Relaxed structures from a DFT study of a regular As-As bond near the interface of Al2O3 on As-terminated In0.5Ga0.5As(001)

They can include metastable forms and reference structures, such as a clean host or a free molecule. Learned potentials proposed many of the starting structures, and made any amorphous part.

A reaction's end (Al58As56ClGa24H5In24O81), relaxed in r2SCAN:
249
Lattice="11.849 0 0 0 11.7451 0 -0.5169 -0.4714 31.2563" pbc="T T T"
As 0.93 0.743 0.223
As 7.96 2.079 0.25
As 4.149 4.716 0.218
As 8.12 7.739 0.263
As 10.653 4.838 0.403
H 5.254 5.741 0.418
As 0.675 6.503 0.494
As 9.601 9.7 0.645
As 3.474 9.365 0.652
In 11.808 2.761 1.562
In 5.8 8.725 1.557
Ga 2.653 11.483 1.602
Ga 8.526 0.01 1.743
In 5.727 2.949 1.678
Ga 2.626 5.721 1.903
Ga 9.009 5.943 1.859
In 11.698 8.613 1.876
As 4.109 1.316 3.006
As 10.086 1.393 3.107
As 7.391 4.422 3.107
As 4.185 7.2 3.182
As 7.254 10.183 3.21
As 1.419 4.122 3.298
As 1.392 10.143 3.295
As 10.14 7.293 3.509
In 5.651 -0.07 4.632
Ga 8.691 2.84 4.566
Ga 2.853 2.731 4.667
In 5.719 5.724 4.68
Ga 2.803 8.653 4.663
In 11.587 11.626 4.66
In 11.719 5.651 4.77
Ga 8.653 8.758 4.755
As 1.423 1.301 6.115
As 7.318 1.374 6.066
As 7.289 7.233 6.149
As 4.112 10.171 6.133
As 4.172 4.212 6.152
As 10.019 4.238 6.15
As 1.45 7.201 6.154
As 10.036 10.189 6.191
Ga 8.661 -0.079 7.576
In 5.766 2.783 7.635
In 11.675 2.783 7.575
Ga 2.795 5.716 7.572
Ga 8.671 5.759 7.591
In 5.706 8.71 7.608
In 11.66 8.668 7.602
Ga 2.75 11.602 7.622
As 10.054 1.336 9.036
As 1.408 4.286 9.03
As 4.128 7.189 9.038
As 7.311 10.191 9.046
As 4.135 1.328 9.091
As 7.327 4.301 9.09
As 10.035 7.216 9.073
As 1.389 10.14 9.096
In 11.621 -0.123 10.54
Ga 2.773 2.847 10.504
Ga 8.727 2.815 10.49
In 11.631 5.71 10.511
Ga 2.763 8.625 10.505
Ga 8.652 8.718 10.513
In 5.744 -0.127 10.57
In 5.694 5.756 10.551
As 1.363 1.428 11.938
As 7.366 1.398 11.983
As 10.082 4.209 12.004
As 4.113 4.286 12.048
As 1.383 7.162 11.973
As 7.288 7.24 11.991
As 4.157 10.066 11.951
As 9.998 10.181 12.006
Ga 2.766 -0.114 13.223
Ga 8.654 5.697 13.346
In 11.596 8.631 13.375
Ga 8.7 -0.025 13.499
In 5.805 2.861 13.484
Ga 2.705 5.73 13.514
In -0.159 2.824 13.583
In 5.711 8.658 13.559
As 1.297 10.297 14.623
As 4.17 1.243 14.695
As 10.012 7.089 14.784
As 7.346 10.254 14.922
As 7.36 4.367 14.992
As 4.004 7.203 14.995
As 10.115 1.38 15.116
As 1.407 4.251 15.16
Ga 8.823 8.712 16.188
Ga 2.644 8.995 16.162
Ga 2.885 2.513 16.325
In 5.578 -0.164 16.405
Ga 8.709 2.925 16.502
In 5.563 5.628 16.499
In 11.512 5.786 16.5
In -0.168 11.456 16.482
H 5.873 8.773 17.115
As 0.6 8.066 17.428
As 6.904 7.724 17.465
H 8.438 0.309 17.737
As 2.041 0.577 17.807
As 7.334 1.348 17.804
As 4.62 3.4 17.774
As 10.511 9.51 17.812
As 3.678 10.445 17.881
As 10.041 4.498 18.282
Cl 3.373 6.877 18.445
H 0.924 7.906 18.89
Al 3.201 4.768 19.006
O 9.649 -0.224 19.736
O 1.548 4.682 19.738
O 0.048 1.94 19.905
Al -0.015 3.744 19.868
O 6.92 5.929 19.865
Al 6.955 7.885 19.919
Al 8.677 5.732 20.007
O 6.911 9.689 20.099
Al 1.596 1.021 20.202
O 4.653 0.471 20.291
Al 7.471 1.784 20.26
O 8.802 7.522 20.417
Al 10.436 1.073 20.492
O 9.164 2.358 20.503
Al 8.367 10.685 20.484
Al 4.449 2.103 20.707
O 6.113 2.875 20.697
O 3.932 5.12 20.662
Al 5.693 10.935 20.727
O 2.657 2.269 20.941
Al 5.543 5.788 20.948
O 7.212 0.191 21.03
O 5.52 7.568 21.124
Al 2.218 5.778 21.151
O 1.061 -0.225 21.258
O 2.694 7.473 21.52
O 11.213 3.832 21.574
O 8.806 4.983 21.63
O 0.453 6.344 21.64
Al 9.858 8.255 21.7
O -0.292 8.841 21.905
O 9.143 9.886 21.866
Al 9.377 3.329 22.004
O 4.755 10.083 22.034
Al 4.186 8.338 22.054
O 10.492 0.776 22.283
Al 1.116 7.806 22.444
Al 0.646 10.35 22.415
O 4.467 2.705 22.522
Al 6.191 3.356 22.466
O 2.005 4.664 22.546
O 6.306 5.162 22.46
O 7.811 2.56 22.614
Al 2.683 3.043 22.652
Al 0.222 4.942 22.657
Al 7.97 5.908 22.96
O 9.306 7.179 23.019
O 1.942 9.377 23.081
Al 9.735 10.89 23.204
Al 11.386 1.827 23.407
O 1.22 2.353 23.39
Al 4.81 10.999 23.617
O 10.107 3.025 23.675
O 5.906 0.755 23.765
O 4.157 7.74 23.758
O 11.41 10.774 23.83
O 8.481 0.05 24.013
Al 7.482 1.514 24.018
O 3.544 0.526 24.129
O 1.28 7.257 24.143
O 6.176 3.143 24.331
O -0.379 5.156 24.335
O 7.128 7.078 24.27
Al 4.648 1.965 24.43
O 8.344 4.866 24.414
O 6.155 10.021 24.392
O 9.071 9.464 24.529
O 3.234 3.266 24.649
Al 2.614 8.552 24.598
Al 8.831 7.743 24.653
Al 5.435 7.185 24.824
Al 9.98 4.304 24.918
O 3.784 9.977 24.871
Al 7.736 10.478 24.979
O -0.113 1.437 25.125
Al 6.713 4.626 25.125
Al 1.538 2.406 25.239
O 5.15 5.473 25.279
Al -0.139 -0.286 25.435
Al 0.872 6.007 25.365
Al 3.028 -0.292 25.683
O 7.942 1.671 25.814
Al 3.637 4.594 25.808
O 1.36 10.739 25.941
O 2.543 5.905 25.977
O 9.606 6.977 25.972
Al 5.341 9.856 26.012
O 1.01 3.738 26.247
O 2.455 1.299 26.309
O 4.968 1.965 26.269
O 5.357 8.098 26.349
O 2.269 8.444 26.355
O 10.294 -0.024 26.505
O 9.891 3.462 26.461
Al 9.589 1.656 26.588
O 7.132 10.274 26.616
Al 6.59 2.32 26.765
O 6.846 4.085 26.77
O 0.342 6.674 26.938
O 4.426 11.116 26.897
Al 10.639 7.527 27.248
O 11.178 9.226 27.291
Al 1.164 9.555 27.362
Al 3.531 2.031 27.539
O 3.541 3.849 27.467
Al 2.191 6.982 27.499
Al 1.137 3.665 27.995
Al 10.635 10.792 28.018
Al 5.242 7.621 28.081
Al 9.722 3.7 28.305
O 3.87 6.531 28.289
Al 7.701 10.025 28.284
O 9.42 1.92 28.368
O 6.931 2.019 28.435
Al 6.786 4.833 28.364
O 6.619 6.569 28.439
O 8.399 8.468 28.399
O 0.479 11.125 28.383
O 1.868 2.134 28.628
O -0.468 4.107 28.691
O 1.722 5.286 28.726
O 1.793 8.439 28.687
Al 4.768 11.219 28.662
O 8.494 4.903 28.772
O 10.361 6.758 28.843
O 4.726 9.162 28.809
O 9.07 11.102 28.765
O 4.474 1.337 28.913
Al 3.65 4.885 28.989
O 6.56 11.179 29.034
Al 8.46 6.855 29.098
Al 8.039 0.812 29.214
O 5.452 4.09 29.237
O 2.987 11.039 29.196
Al -0.054 5.74 29.34
Al 1.565 0.462 29.351
Al 3.078 9.277 29.602
Al 5.698 2.346 29.705
H 9.504 9.429 30.472

A reaction's end (Al58As56ClGa24H5In24O81), relaxed in r2SCAN:
249
Lattice="11.849 0 0 0 11.7451 0 -0.5169 -0.4714 31.2563" pbc="T T T"
As 0.913 0.713 0.234
As 4.139 4.711 0.212
As 7.972 2.092 0.256
As 8.114 7.725 0.279
As 10.636 4.817 0.414
H 5.244 5.736 0.418
As 0.658 6.485 0.5
As 3.469 9.335 0.638
As 9.603 9.685 0.649
In 11.802 2.742 1.564
In 5.793 8.711 1.554
Ga 2.647 11.45 1.6
Ga 8.53 0.001 1.733
In 5.723 2.933 1.672
Ga 2.617 5.706 1.898
Ga 9.003 5.92 1.873
In 11.692 8.591 1.886
As 4.11 1.291 2.993
As 10.088 1.371 3.106
As 7.383 4.4 3.111
As 4.186 7.176 3.173
As 7.261 10.166 3.196
As 1.423 4.098 3.289
As 1.397 10.114 3.298
As 10.138 7.271 3.516
Ga 8.69 2.814 4.561
In 5.662 11.655 4.617
Ga 2.856 2.705 4.656
In 5.713 5.703 4.68
Ga 2.813 8.621 4.657
In 11.591 11.602 4.653
In 11.725 5.625 4.761
Ga 8.654 8.742 4.753
As 1.432 1.273 6.102
As 7.328 1.345 6.06
As 4.174 4.181 6.145
As 10.026 4.21 6.135
As 1.463 7.164 6.145
As 7.29 7.213 6.14
As 4.136 10.135 6.11
As 10.045 10.164 6.186
Ga 8.677 -0.102 7.574
In 5.772 2.752 7.622
In 11.681 2.755 7.56
Ga 2.799 5.677 7.572
Ga 8.677 5.733 7.566
In 11.675 8.636 7.586
In 5.722 8.689 7.611
Ga 2.773 11.561 7.585
As 10.071 1.314 9.033
As 1.413 4.241 9.029
As 4.138 7.159 9.025
As 10.049 7.178 9.044
As 7.339 10.164 9.047
As 4.152 1.272 9.059
As 7.338 4.274 9.063
As 1.426 10.102 9.059
In -0.171 -0.151 10.492
Ga 2.781 2.767 10.471
Ga 8.733 2.802 10.476
In 5.71 5.724 10.526
In 11.624 5.671 10.497
Ga 2.776 8.589 10.495
Ga 8.698 8.686 10.498
In 5.768 -0.15 10.564
As 1.394 1.362 11.95
As 1.372 7.131 11.944
As 4.191 10.027 11.937
As 7.383 1.387 11.974
As 4.13 4.206 11.973
As 10.081 4.179 12.008
As 7.322 7.201 11.957
As 10.094 10.142 11.961
Ga 2.811 -0.182 13.242
Ga 8.813 -0.032 13.402
Ga 2.663 5.598 13.393
Ga 8.66 5.678 13.358
In -0.198 8.616 13.417
In 5.803 2.84 13.483
In 5.771 8.627 13.525
In -0.168 2.758 13.565
As 4.125 1.273 14.717
As 1.394 10.234 14.711
As 4.026 7.032 14.801
As 9.985 7.107 14.807
As 7.484 10.251 14.797
As 7.327 4.386 15.012
As 10.126 1.32 15.121
As 1.385 4.218 15.092
Ga 2.735 8.706 16.049
In 5.823 -0.003 16.189
Ga 8.838 8.756 16.251
Ga 2.769 2.506 16.39
In 11.504 5.736 16.437
Ga 8.717 2.937 16.468
In 5.505 5.674 16.511
In -0.07 11.49 16.569
As 4.826 9.541 17.196
As 0.753 7.914 17.431
As 6.663 7.901 17.444
As 2.132 0.539 17.729
As 4.535 3.529 17.719
H 8.471 0.351 17.78
As 7.362 1.386 17.82
As 10.672 9.433 17.876
As 9.94 4.545 18.244
H 4.465 9.729 18.641
H 1.158 7.669 18.864
Al 2.978 3.945 19.42
O 9.644 -0.259 19.736
O 1.365 4.643 19.757
O 6.8 5.963 19.841
O -0.046 1.976 19.888
Al -0.215 3.753 19.861
Al 6.831 7.903 19.916
Al 1.521 1.052 20.018
Al 8.556 5.75 19.981
Cl 2.933 9.568 20.09
O 6.896 9.695 20.126
O 4.693 0.404 20.248
Al 7.433 1.766 20.283
O 8.717 7.524 20.404
Al 10.399 1.056 20.513
O 9.111 2.342 20.524
O 2.736 2.433 20.496
Al 8.356 10.671 20.503
O 3.777 5.12 20.574
O 6.059 2.825 20.736
Al 4.462 1.978 20.766
Al 5.707 10.906 20.816
Al 5.381 5.834 20.907
O 5.354 7.607 21.043
O 7.228 0.188 21.077
Al 2.066 5.747 21.098
O 1 -0.015 21.296
O 11.103 3.826 21.598
O 8.699 4.977 21.596
O 0.283 6.353 21.64
O 2.584 7.308 21.621
Al 9.836 8.238 21.666
O -0.313 8.884 21.849
Al 3.952 8.499 21.886
O 9.117 9.864 21.879
Al 9.304 3.336 22.02
O 4.864 10.13 22.164
O 10.417 0.785 22.304
Al 0.674 10.395 22.323
O 6.189 5.183 22.407
Al 1.041 7.807 22.423
O 4.331 2.669 22.496
Al 6.117 3.376 22.48
O 1.874 4.669 22.536
O 7.752 2.594 22.654
Al 0.091 4.965 22.666
Al 2.67 3.185 22.92
Al 7.883 5.925 22.92
O 9.268 7.166 22.995
O 1.956 9.398 23.012
Al 9.726 10.862 23.208
Al 11.351 1.835 23.394
O 1.216 2.33 23.429
O 10.065 3.038 23.697
O 4.085 7.812 23.693
Al 4.831 11.018 23.691
O 5.9 0.804 23.779
O 11.418 10.765 23.79
Al 7.499 1.488 24.012
O 8.491 0.032 24.052
O 1.164 7.353 24.146
O 3.551 0.546 24.189
O 7.068 7.094 24.225
O 6.044 3.225 24.316
O 8.268 4.885 24.39
O 11.407 5.182 24.364
Al 4.643 1.969 24.493
O 9.07 9.444 24.546
O 6.168 10.08 24.486
Al 8.794 7.725 24.631
Al 2.595 8.589 24.562
O 3.209 3.311 24.686
Al 5.358 7.251 24.749
Al 9.904 4.333 24.929
O 3.77 9.996 24.912
O -0.184 1.417 25.122
Al 6.63 4.684 25.118
Al 7.765 10.472 25.054
Al 1.444 2.353 25.312
O 5.074 5.544 25.281
Al -0.183 -0.32 25.41
Al 0.767 6.128 25.353
Al 3.014 -0.291 25.719
O 7.92 1.709 25.798
Al 3.588 4.65 25.843
O 1.33 10.748 25.938
O 2.422 5.896 25.962
O 9.558 6.971 25.972
Al 5.338 9.87 26.068
O 2.437 1.296 26.347
O 4.954 1.984 26.304
O 0.939 3.659 26.315
O 5.336 8.106 26.327
O 2.233 8.442 26.332
O 10.257 -0.036 26.503
O 9.842 3.488 26.468
Al 9.584 1.669 26.567
O 7.148 10.266 26.685
Al 6.581 2.352 26.773
O 6.798 4.122 26.756
O 4.424 11.141 26.932
O 0.273 6.715 26.961
Al 10.552 7.557 27.279
O 11.144 9.243 27.3
Al 1.132 9.551 27.349
O 3.512 3.866 27.475
Al 2.14 6.99 27.49
Al 3.512 2.047 27.573
Al 1.099 3.651 28.042
Al 5.211 7.618 28.049
Al 10.625 10.814 28.031
O 3.836 6.528 28.25
Al 9.692 3.702 28.311
Al 7.708 10.015 28.344
O 9.413 1.915 28.353
O 6.927 2.035 28.438
Al 6.757 4.856 28.357
O 6.596 6.591 28.443
O 8.434 8.459 28.411
O 0.473 11.134 28.384
O 1.868 2.137 28.675
O 11.345 4.104 28.726
O 1.686 5.294 28.732
O 1.778 8.453 28.675
Al 4.766 11.24 28.693
O 8.46 4.902 28.78
O 4.716 9.157 28.794
O 9.07 11.106 28.805
O 4.472 1.354 28.938
O 10.327 6.75 28.866
Al 3.62 4.899 28.994
Al 8.439 6.848 29.129
O 6.557 11.181 29.076
Al 8.035 0.822 29.22
O 5.434 4.106 29.234
O 2.99 11.047 29.224
Al -0.083 5.745 29.346
Al 1.557 0.455 29.374
Al 3.071 9.277 29.592
Al 5.699 2.369 29.715
H 9.527 9.388 30.478

A reaction's end (Al58As56ClGa24H5In24O81), relaxed in r2SCAN:
249
Lattice="11.849 0 0 0 11.7451 0 -0.5169 -0.4714 31.2563" pbc="T T T"
As 0.922 0.722 0.227
As 4.125 4.696 0.202
As 7.946 2.077 0.253
As 8.11 7.726 0.269
As 10.632 4.806 0.404
H 5.233 5.717 0.412
As 0.654 6.476 0.502
As 3.463 9.333 0.631
As 9.595 9.685 0.652
In 11.792 2.734 1.573
In 5.783 8.703 1.564
Ga 2.639 11.444 1.605
In 5.71 2.919 1.686
Ga 8.515 -0.01 1.751
Ga 2.612 5.691 1.906
Ga 8.995 5.913 1.864
In 11.684 8.584 1.893
As 4.098 1.277 3.012
As 10.076 1.363 3.118
As 7.376 4.393 3.116
As 4.176 7.166 3.184
As 7.248 10.153 3.215
As 1.41 4.09 3.302
As 1.388 10.107 3.307
As 10.128 7.256 3.518
Ga 8.679 2.805 4.581
In 5.645 11.638 4.646
Ga 2.842 2.694 4.674
In 5.705 5.691 4.695
Ga 2.801 8.612 4.677
In 11.579 11.59 4.672
In 11.712 5.615 4.783
Ga 8.646 8.722 4.769
As 1.418 1.262 6.124
As 7.316 1.332 6.083
As 4.119 10.12 6.147
As 4.165 4.168 6.163
As 10.016 4.196 6.163
As 1.451 7.154 6.17
As 7.287 7.192 6.16
As 10.036 10.145 6.204
In 11.671 2.739 7.595
Ga 2.791 5.664 7.598
Ga 8.668 5.715 7.607
In 11.664 8.623 7.621
In 5.718 8.664 7.636
Ga 2.749 11.553 7.625
Ga 8.663 11.62 7.598
In 5.757 2.737 7.652
As 4.136 1.262 9.098
As 10.059 1.286 9.059
As 1.409 4.226 9.062
As 7.324 4.252 9.102
As 4.14 7.131 9.057
As 10.042 7.164 9.087
As 1.399 10.096 9.107
As 7.329 10.14 9.077
Ga 2.766 2.756 10.526
Ga 8.72 2.766 10.508
In 11.63 5.66 10.54
Ga 2.79 8.588 10.515
Ga 8.683 8.665 10.548
In 5.689 5.686 10.584
In 5.746 11.562 10.594
In 11.629 11.568 10.564
As 1.379 1.331 11.993
As 7.371 1.336 12.002
As 10.076 4.15 12.023
As 1.406 7.131 11.959
As 7.293 7.187 11.999
As 4.182 10.009 11.995
As 4.124 4.169 12.059
As 10.034 10.124 12.056
Ga 2.797 -0.196 13.31
Ga 8.646 5.648 13.361
In -0.146 8.626 13.424
Ga 8.702 -0.08 13.53
In 5.788 2.732 13.541
Ga 2.701 5.648 13.455
In -0.186 2.73 13.597
In 5.785 8.635 13.602
As 10.048 7.071 14.738
As 4.125 1.188 14.827
As 1.4 10.22 14.796
As 4.054 7.072 14.925
As 7.323 4.316 14.997
As 7.359 10.255 15.018
As 1.37 4.249 15.075
As 10.111 1.281 15.157
Ga 2.73 8.725 16.206
Ga 8.97 8.715 16.186
Ga 2.755 2.602 16.349
In 11.46 5.696 16.44
Ga 8.649 2.84 16.465
In 5.569 5.616 16.531
In 5.397 11.447 16.599
In -0.071 11.492 16.628
H 6.125 8.698 16.833
As 7.054 7.646 17.415
As 0.703 7.852 17.447
As 2.067 0.75 17.75
H 8.33 0.238 17.767
As 7.245 1.299 17.809
As 4.543 3.502 17.754
As 10.683 9.41 17.884
As 4.326 9.329 18.025
As 9.911 4.499 18.244
H 1.08 7.567 18.881
Al 2.978 3.976 19.425
Cl 2.738 9.868 19.595
O 9.656 -0.232 19.725
O 1.376 4.686 19.751
O 6.827 5.958 19.844
Al -0.209 3.789 19.857
Al 6.877 7.904 19.874
O -0.036 2.011 19.971
Al 8.585 5.749 19.983
Al 1.534 1.112 20.076
O 6.922 9.691 20.105
Al 7.455 1.769 20.227
O 4.664 0.426 20.279
O 8.744 7.524 20.411
Al 10.393 1.08 20.513
O 9.12 2.36 20.531
Al 8.372 10.684 20.482
O 2.738 2.513 20.637
O 3.795 5.179 20.556
Al 4.503 2.025 20.747
O 6.106 2.849 20.72
Al 5.716 10.914 20.754
Al 5.424 5.824 20.897
O 7.223 0.193 21.044
Al 2.1 5.843 21.053
O 5.403 7.603 21.053
O 1.08 -0.012 21.328
O 2.616 7.481 21.468
O 11.111 3.908 21.588
O 8.703 4.991 21.605
O 0.349 6.415 21.61
Al 9.845 8.263 21.663
O -0.306 8.928 21.842
O 9.121 9.886 21.872
Al 9.32 3.36 22.022
Al 4.078 8.416 21.982
O 4.786 10.109 22.07
O 10.455 0.774 22.295
O 6.206 5.192 22.415
Al 1.07 7.875 22.388
Al 0.655 10.439 22.364
O 4.399 2.696 22.492
Al 6.163 3.385 22.471
O 1.947 4.769 22.507
Al 0.15 5.016 22.638
O 7.782 2.602 22.664
Al 2.694 3.216 22.762
Al 7.905 5.942 22.926
O 9.289 7.185 22.995
O 1.961 9.435 22.998
Al 9.724 10.881 23.21
O 1.226 2.428 23.328
Al 11.392 1.861 23.352
Al 4.803 11.023 23.628
O 10.096 3.041 23.683
O 4.1 7.781 23.702
O 5.889 0.792 23.752
O 11.406 10.757 23.813
O 8.475 0.05 24.033
Al 7.477 1.508 24.017
O 3.534 0.553 24.138
O 1.211 7.361 24.099
O 7.084 7.109 24.221
O 6.088 3.203 24.316
O 11.43 5.21 24.33
Al 4.633 1.983 24.444
O 8.295 4.895 24.392
O 6.143 10.061 24.413
O 9.06 9.465 24.531
O 3.212 3.324 24.622
Al 8.808 7.745 24.628
Al 2.585 8.607 24.558
Al 5.383 7.229 24.769
Al 9.942 4.332 24.912
O 3.766 10.004 24.868
O -0.067 1.421 25.038
Al 7.732 10.478 24.997
Al 6.662 4.665 25.118
Al 1.506 2.404 25.226
O 5.102 5.525 25.269
Al 0.801 6.134 25.32
Al -0.15 -0.276 25.403
Al 3.015 -0.269 25.687
O 7.894 1.697 25.811
Al 3.592 4.645 25.807
O 2.458 5.923 25.934
O 1.347 10.758 25.93
O 9.564 6.991 25.968
Al 5.325 9.876 26.021
O 2.447 1.323 26.3
O 4.939 1.995 26.27
O 0.967 3.695 26.255
O 5.327 8.115 26.316
O 2.241 8.459 26.321
O 10.299 0.04 26.491
O 9.849 3.484 26.456
Al 9.533 1.687 26.597
O 7.123 10.271 26.63
Al 6.554 2.353 26.775
O 6.808 4.118 26.76
O 0.293 6.736 26.915
O 4.415 11.141 26.896
Al 10.578 7.569 27.258
O 11.144 9.266 27.276
Al 1.138 9.571 27.342
O 3.509 3.878 27.45
Al 3.501 2.058 27.545
Al 2.145 7.002 27.475
Al 1.1 3.669 27.989
Al 5.208 7.633 28.046
Al 10.627 10.839 28.006
O 3.834 6.542 28.245
Al 9.691 3.721 28.311
Al 7.698 10.029 28.293
O 9.383 1.943 28.371
O 6.901 2.042 28.44
Al 6.754 4.866 28.356
O 6.592 6.601 28.427
O 8.419 8.475 28.393
O 0.473 11.149 28.372
O 1.856 2.15 28.635
O 11.351 4.117 28.693
O 1.683 5.31 28.703
O 1.774 8.463 28.662
Al 4.754 11.242 28.662
O 8.462 4.926 28.769
O 10.344 6.767 28.847
O 4.708 9.173 28.782
O 9.056 11.127 28.751
O 4.456 1.359 28.91
Al 3.615 4.908 28.977
O 6.548 11.188 29.034
Al 8.443 6.867 29.11
Al 8.005 0.824 29.217
O 5.422 4.118 29.223
O 2.982 11.053 29.203
Al 1.555 0.473 29.359
Al -0.081 5.745 29.35
Al 3.064 9.286 29.587
Al 5.669 2.376 29.714
H 9.51 9.413 30.481

A reaction's end (Al58As56ClGa24H5In24O81), relaxed in HSE06:
249
Lattice="11.849 0 0 0 11.7451 0 -0.5169 -0.4714 31.2563" pbc="T T T"
As 0.913 0.731 0.223
As 7.952 2.08 0.246
As 4.149 4.711 0.209
As 8.108 7.736 0.272
As 10.645 4.827 0.39
H 5.248 5.743 0.409
As 0.652 6.492 0.482
As 9.585 9.685 0.647
As 3.452 9.342 0.653
In 5.785 8.722 1.547
In 11.799 2.755 1.553
Ga 2.645 11.475 1.595
Ga 8.516 0.003 1.734
In 5.71 2.939 1.669
Ga 2.613 5.717 1.882
Ga 8.998 5.927 1.852
In 11.686 8.603 1.865
As 4.104 1.307 3.001
As 10.081 1.386 3.094
As 7.374 4.407 3.096
As 4.179 7.19 3.163
As 7.24 10.176 3.195
As 1.404 4.119 3.281
As 1.379 10.131 3.282
As 10.134 7.283 3.497
Ga 8.681 2.828 4.557
Ga 2.794 8.638 4.649
In 11.578 11.616 4.645
In 5.646 11.664 4.625
Ga 2.837 2.724 4.656
In 5.705 5.715 4.667
Ga 8.641 8.751 4.743
In 11.71 5.644 4.758
As 1.404 1.293 6.103
As 7.308 1.363 6.06
As 4.163 4.205 6.14
As 10.014 4.23 6.136
As 1.437 7.189 6.146
As 7.269 7.228 6.136
As 4.113 10.153 6.116
As 10.029 10.183 6.178
Ga 8.658 -0.086 7.575
In 5.753 2.775 7.62
In 11.661 2.776 7.568
Ga 2.781 5.702 7.57
Ga 8.659 5.753 7.571
In 5.697 8.701 7.61
In 11.649 8.661 7.587
Ga 2.745 11.585 7.596
As 10.051 1.335 9.041
As 1.39 4.27 9.033
As 4.114 7.181 9.037
As 7.307 10.183 9.047
As 4.131 1.304 9.065
As 7.31 4.297 9.069
As 10.027 7.207 9.053
As 1.381 10.132 9.072
In 11.642 -0.121 10.524
Ga 2.76 2.804 10.486
Ga 8.708 2.824 10.484
In 5.681 5.742 10.538
In 11.609 5.707 10.501
Ga 2.735 8.615 10.502
Ga 8.662 8.71 10.51
In 5.743 -0.126 10.562
As 4.154 10.058 11.93
As 1.364 1.406 11.965
As 7.343 1.415 11.981
As 4.108 4.237 12.009
As 10.073 4.21 12.006
As 1.334 7.165 11.976
As 7.279 7.226 11.972
As 10.044 10.172 11.987
Ga 2.787 -0.144 13.245
Ga 8.748 -0.006 13.432
Ga 2.643 5.643 13.433
Ga 8.642 5.699 13.351
In 11.6 8.652 13.443
In 5.774 2.853 13.514
In 5.698 8.642 13.522
In -0.179 2.816 13.589
As 1.34 10.3 14.709
As 4.099 1.284 14.758
As 9.927 7.138 14.823
As 7.346 10.295 14.806
As 3.992 7.079 14.866
As 7.332 4.395 15.017
As 10.109 1.361 15.112
As 1.365 4.268 15.155
Ga 2.626 8.762 16.081
Ga 8.707 8.8 16.203
In 5.755 0.025 16.304
Ga 2.742 2.495 16.443
Ga 8.726 2.952 16.487
In 5.498 5.635 16.517
In 11.465 5.804 16.472
In -0.102 -0.187 16.579
As 4.709 9.574 17.345
As 0.542 8.082 17.425
As 6.579 7.921 17.468
H 8.501 0.337 17.759
As 2.114 0.526 17.798
As 4.622 3.376 17.751
As 10.479 9.558 17.787
As 7.401 1.376 17.854
As 10.035 4.502 18.279
Cl 3.189 6.759 18.405
H 4.353 9.71 18.811
H 0.865 7.925 18.885
Al 3.168 4.663 19.029
O 9.635 -0.232 19.753
O 1.525 4.623 19.768
O 6.899 5.953 19.831
Al -0.047 3.724 19.883
Al 6.921 7.891 19.917
O 0.007 1.937 19.957
Al 8.653 5.741 19.99
Al 1.551 0.998 20.141
O 6.919 9.685 20.16
O 4.683 0.396 20.254
Al 7.473 1.775 20.342
O 8.781 7.526 20.402
Al 10.425 1.052 20.527
O 9.163 2.349 20.522
Al 8.374 10.675 20.516
O 3.919 5.116 20.648
Al 4.436 2.018 20.699
O 6.077 2.832 20.698
Al 5.729 10.92 20.803
O 2.656 2.211 20.926
Al 5.525 5.785 20.923
O 7.229 0.177 21.089
Al 2.209 5.771 21.134
O 5.494 7.56 21.125
O 1.017 -0.242 21.234
O 2.686 7.468 21.518
O 11.181 3.847 21.588
O 8.77 4.98 21.611
O 0.457 6.329 21.639
Al 9.838 8.242 21.698
O -0.309 8.813 21.902
O 9.148 9.874 21.887
Al 9.364 3.339 22.006
Al 4.17 8.321 22.074
O 4.744 10.067 22.063
O 10.47 0.751 22.312
O 6.283 5.146 22.432
Al 1.107 7.792 22.442
Al 0.616 10.336 22.4
O 4.443 2.662 22.519
Al 6.152 3.341 22.457
O 2.011 4.651 22.531
O 7.779 2.543 22.59
Al 2.665 3.019 22.61
Al 0.232 4.928 22.66
Al 7.942 5.89 22.95
O 9.259 7.173 23.009
O 1.917 9.366 23.076
Al 9.716 10.871 23.235
Al 11.376 1.823 23.399
O 1.202 2.369 23.37
Al 4.782 10.983 23.645
O 10.082 3.007 23.674
O 5.883 0.74 23.772
O 4.134 7.731 23.771
O 11.393 10.742 23.84
O 8.453 0.034 24.028
Al 7.457 1.505 24.011
O 3.526 0.509 24.142
O 1.265 7.242 24.14
O 6.159 3.135 24.318
O -0.388 5.14 24.334
O 7.095 7.039 24.283
Al 4.622 1.954 24.43
O 8.329 4.849 24.4
O 6.123 10.008 24.411
O 9.029 9.448 24.535
O 3.22 3.252 24.647
Al 8.797 7.726 24.649
Al 2.583 8.543 24.599
Al 5.403 7.165 24.836
Al 9.967 4.287 24.91
O 3.756 9.963 24.886
Al 7.702 10.467 24.988
O -0.091 1.419 25.097
Al 6.692 4.623 25.112
Al 1.537 2.399 25.223
O 5.12 5.453 25.274
Al -0.143 -0.289 25.43
Al 0.854 6.001 25.367
Al 3.009 -0.301 25.696
O 7.914 1.669 25.808
Al 3.604 4.577 25.808
O 2.522 5.897 25.982
O 9.589 6.979 25.965
Al 5.314 9.838 26.028
O 1.344 10.732 25.954
O 1.008 3.726 26.237
O 2.442 1.292 26.308
O 4.947 1.966 26.266
O 5.333 8.08 26.357
O 2.232 8.431 26.35
O 10.296 -0.003 26.505
O 9.873 3.448 26.455
Al 9.548 1.654 26.598
O 7.104 10.258 26.624
Al 6.565 2.324 26.756
O 6.828 4.087 26.759
O 0.319 6.665 26.941
O 4.408 11.107 26.901
Al 10.616 7.524 27.245
O 11.154 9.224 27.292
Al 1.139 9.544 27.365
Al 3.51 2.023 27.538
O 3.515 3.84 27.468
Al 2.171 6.976 27.498
Al 1.129 3.656 27.984
Al 10.621 10.796 28.012
Al 5.22 7.609 28.089
Al 9.704 3.697 28.305
O 3.847 6.524 28.294
Al 7.681 10.018 28.287
O 9.39 1.921 28.37
O 6.908 2.012 28.422
Al 6.768 4.828 28.356
O 6.597 6.561 28.447
O 8.374 8.463 28.412
O 0.462 11.111 28.389
O 1.852 2.123 28.625
O 11.367 4.098 28.673
O 1.703 5.275 28.724
O 1.781 8.436 28.681
O 9.049 11.102 28.747
Al 4.751 11.216 28.662
O 8.474 4.898 28.764
O 10.338 6.75 28.834
O 4.711 9.153 28.809
O 4.456 1.33 28.91
Al 3.628 4.876 28.985
O 6.543 11.174 29.036
Al 8.44 6.85 29.102
Al 8.011 0.805 29.207
O 5.437 4.082 29.226
O 2.978 11.033 29.203
Al -0.075 5.73 29.323
Al 1.55 0.452 29.352
Al 3.063 9.27 29.601
Al 5.682 2.341 29.693
H 9.474 9.421 30.472
